First-principles data

With DD-PBE0, we obtain for N on O's site in amorphous InGaZnO4 (cooled at 3 K/ps) (at an O site originally bonded to Ga at 1.85 Å, Zn at 1.96 Å, In at 2.16 Å, In at 2.38 Å) (remark: a learned potential made the glass; not checked against measurements, and a related check on crystals missed; a single hole may be bound too weakly; one site in one model) a transition level below conduction band (+1/0) of 1.21 eV, a transition level below conduction band (0/-1) of 2.15 eV, a transition level above valence band (+1/0) of 2.28 eV and a transition level above valence band (0/-1) of 1.34 eV.